Computed values

| Formula | Symmetry | System | Method | Remark | Work function [eV] |
|---|---|---|---|---|---|
| Pt3Nb | - | (100)-oriented film, ~9 Å thick, outermost Pt replaced by Au | WC | - | 4.96 |
| Sn4Ni2Pd(110) surface | C2/m | thickness t = 3.9 Å | r2SCAN+rVV10 | - | 4.60 |
| Mn2Ge | - | (10-10)-oriented film, ~14 Å thick, outermost Mn replaced by Ni | HSEsol | doubtful | 4.83 |
| PtCa2As2(001) surface | C2/m | thickness t = 9.6 Å | r2SCAN | - | 4.29 |
| Sc3SiTe2(010) surface | C2/m | thickness t = 12.0 Å | LDA | - | 3.68 |
| Hf4NbC2N3 | Cm | (010) surface, 6.8 Å film | r2SCAN | - | 2.55 |
| TaV5C4 | C2/m | (100) surface, 18.4 Å film | OFR2 | - | 4.31 |
| Mo5V2(100) surface | C2/m | thickness t = 9.6 Å | LDA | - | 4.43 |
| Pt2Sc2Mg(100) surface | P4/mbm | thickness t = 7.5 Å | PBEsol | - | 3.48 |
| Ca3Sr4(101) surface | I4/mmm | thickness t = 9.1 Å | r2SCAN | - | 2.60 |
| AlCr(101) surface | P4/nmm | thickness t = 10.6 Å | rMGGAC | - | 3.77 |
| ZnRuMnV(110) surface | F-43m | thickness t = 8.3 Å | PBEsol | doubtful | 4.73 |